First-principles data

With DFT (r2SCAN), we obtain for diffusion of interstitial B in Ta₂AlC (P6₃/mmc, No. 194) (at rest B takes a site of C and pushes that atom out, at the highest saddle for diffusion within the (001) plane, B next to 3 Al and 2 Ta) a d_min(B-Al) of 2.06 Å, a d_min(B-Ta) of 2.30 Å, a separation of the boron atom from the closest ideal B-neighboring aluminum lattice site of 1.54 Å and a site-to-site distance d for the B jump of 1.78 Å.

With DFT (r2SCAN), we obtain for diffusion of interstitial B in V₂AlC (P6₃/mmc, No. 194) (at the highest saddle for diffusion within the (001) plane, B next to 4 Al and 2 V) a d_min(B-Al) of 1.99 Å, a d_min(B-V) of 2.20 Å, a separation of the boron atom from the closest ideal B-neighboring aluminum lattice site of 1.44 Å and a site-to-site distance d for the B jump of 1.66 Å.